First-principles data

We ran optB88-vdW on filled skutterudite PrFe4P12 (remark: 4f moments left out) and found that its magnetic moment per atom is 0.0 Bohr magnetons per atom.
We ran PBEsol on α-BaZn2As2 in Pnma and found that its ΔH_f is -0.7 eV/atom.